At the PBE+D3(BJ) level, a sheet of TaSTe (R3m) (2 layers) shows an average nearest-neighbour interatomic distance of 2.577 Å, a thickness excluding van der Waals radii of 9.724 Å and a mean interlayer d-spacing of 6.340 Å.

According to DFT-PBEsol, the CuCrSe<sub>2</sub> (11-20) surface (R3m, rhombohedral) (5.5 Å thick layer) has an average nearest-neighbour interatomic distance of 2.369 Å, a separation of the film's two opposite outermost atomic planes of 3.987 Å and a minimum distance between any two atoms of 2.316 Å.

At the DFT-r2SCAN level, the (100) surface of PtPdSi (I-4m2) (10.1 Å film) shows an average nearest-neighbour interatomic distance of 2.424 Å, a separation of the film's two opposite outermost atomic planes of 8.088 Å and a minimum distance between any two atoms of 2.394 Å.

At the DFT-PBEsol level, the In<sub>2</sub>AlP<sub>3</sub> (11-20) surface (P3m1, trigonal) (4.1 Å thick layer) shows an average nearest-neighbour interatomic distance of 2.394 Å, a separation of the film's two opposite outermost atomic planes of 2.656 Å and a minimum distance between any two atoms of 2.297 Å.

At the PBE+D3(BJ) level, a 2D slab of Sn<sub>2</sub>PtS<sub>2</sub>Se<sub>4</sub> (Cm, monoclinic) (number of layers: 1) shows an average nearest-neighbour interatomic distance of 2.543 Å, a thickness excluding van der Waals radii of 3.245 Å, an a-axis lattice constant of 3.735 Å and a b lattice parameter of 19.26 Å.

According to DFT-PBE, the Ni<sub>2</sub>Ge (10-10) surface (P6<sub>3</sub>/mmc, hexagonal) (3.5 Å thick layer) has an average nearest-neighbour interatomic distance of 2.364 Å, a separation of the film's two opposite outermost atomic planes of 2.374 Å and a minimum distance between any two atoms of 2.273 Å.

According to DFT-PBE, the (001) surface of MgO (Fm-3m) (4.3 Å film) has an average nearest-neighbour interatomic distance of 2.124 Å, a separation of the film's two opposite outermost atomic planes of 2.187 Å and a minimum distance between any two atoms of 2.124 Å.

At the DFT-PBE level, the (110) surface of NbWCr2N2 (P4mm) (4.2 Å film) (remark: doubtful) shows an average nearest-neighbour interatomic distance of 2.048 Å, a separation of the film's two opposite outermost atomic planes of 2.373 Å and a minimum distance between any two atoms of 1.987 Å.